the decomposition of surface-bound MoOCl4 to surface-bound MoCl4 and O on Mo(321) with 7.2 coadsorbed CH3 per nm² (lateral cell area: 1.11 nm²) was studied in harmonic transition-state theory on rev-vdW-DF2 (remark: this method missed its lab check on clean surfaces' barriers; the barrier may be too high, as the path starts above the reactants' lowest state; the layer rearranges into a higher form than its reference, and a lower one may exist; the search may have missed a lower arrangement of the layer; any barrier to entering the layer is left out; may be too fast, as any rise to the separated fragments isn't counted), where its log10 of the reaction probability per collision from the gas (300 °C, if the layer doesn't block it) equals 0.0.
Within harmonic transition-state theory on rev-vdW-DF2, the reaction IrCp(CO)2* → IrCp(CO)* + CO* on Ir(111) precovered with 1.2 (Cp) per nm² (lateral cell area: 1.61 nm²) (remark: this method missed its lab check on clean surfaces' barriers; may be too fast, as any rise to the separated fragments isn't counted) is found to have a log10 of the reaction probability per collision from the gas (300 °C, if the layer doesn't block it) of 0.0.
the decomposition of surface-bound CH3CH(CH3)OH to surface-bound CH3CH(CH2)OH and H on Ru(0001) with 2.9 coadsorbed PF3 per nm² (lateral cell area: 1.02 nm²) was studied in harmonic transition-state theory on r²SCAN+rVV10//rev-vdW-DF2 (remark: the same calculation in rev-vdW-DF2 missed its lab check on clean surfaces' barriers; any barrier to entering the layer is left out; may be too fast, as any rise to the separated fragments isn't counted), where its log10 of the reaction probability per collision from the gas (300 °C, if the layer doesn't block it) equals 0.0.
Within harmonic transition-state theory on rev-vdW-DF2, the reaction Rh(C2H4)2(Cp)* → Rh(C2H4)(Cp)* + C2H4* on Rh(111) precovered with 7.6 CO per nm² (lateral cell area: 1.57 nm²) (remark: this method missed its lab check on clean surfaces' barriers; any barrier to entering the layer is left out; may be too fast, as any rise to the separated fragments isn't counted) is found to have a log10 of the reaction probability per collision from the gas (300 °C, if the layer doesn't block it) of -6.3.